When tetragonal Ru2 Sn1 Ti1 (P4/mmm) is calculated with DFT (r2SCAN), the ħω_p is 0.69 eV, the root-mean-square Fermi velocity is 3.57 ×10⁵ m/s, the resistivity–mean free path product (ρλ) is 435 ×10⁻¹⁶ Ω m², the smallest intraband plasma frequency is 0.56 eV, the max. plasma freq. is 0.75 eV and the resistivity–mean free path product along the best axis is 417 ×10⁻¹⁶ Ω m².
When monoclinic Au1 In3 Sn1 (C2/m) is calculated with DFT (r2SCAN), the ħω_p is 5.41 eV, the root-mean-square Fermi velocity is 8.49 ×10⁵ m/s, the resistivity–mean free path product (ρλ) is 15.2 ×10⁻¹⁶ Ω m², the smallest intraband plasma frequency is 5.09 eV, the max. plasma freq. is 5.91 eV and the resistivity–mean free path product along the best axis is 13.2 ×10⁻¹⁶ Ω m².